First-principles data

r2SCAN meta-GGA run on a-GaZnO (Ga:Zn = 2:1), Ga atom (bonded to 4 O; to 5 O without the defect; 3.70 Å from the defect) at interstitial H (charge +1; as a hydroxyl; nearest metals Ga at 2.4 Å, Ga at 2.5 Å, Zn at 2.5 Å, Ga at 2.6 Å and Ga at 3.4 Å) (remark: not checked against measurements; a learned potential made the glass; includes a lasting rearrangement of the glass; without the cell's charged background, about 0.2 eV higher per unit of positive charge; with the core hole its sign may differ) finished: initial-state Ga 1s core-level binding energy shift relative to the Ga average in the defect-free film = 0.12 eV, ΔE_B(Ga 1s, initial state) with respect to the same site in the defect-free cell = 0.15 eV